First-principles data

mBJ run on Bi2FeAlO6 (space group R3), (0001) plane strained biaxially by +1% (remark: not the ground state) finished: largest spin moment on one atom = 4.123 μB
PBE+U run on MgCuNiF6 (space group P-31c) finished: largest spin moment on one atom = 1.840 μB
PBEsol+U run on AuCrS2 (space group R-3m) finished: largest spin moment on one atom = 2.762 μB
PBE+U run on CoNiF4 (space group I4/mcm) finished: largest spin moment on one atom = 2.810 μB